First-principles data

With HSE12, we obtain for Pb4CdSeS2Te2 [C2/m, #12] a calculated electronic band gap of 1.25 eV.
With vdW-DF, we obtain for TaCo3Al2 [P4/mmm, #123] a calculated electronic band gap of 0.00 eV.